SrAlSb [Pnma, #62] by r2SCAN+rVV10 → average volume of strontium atoms by Bader partitioning 20.6 Å^3, average volume of aluminum atoms by Bader partitioning 21.8 Å^3, average volume of antimony atoms by Bader partitioning 48.4 Å^3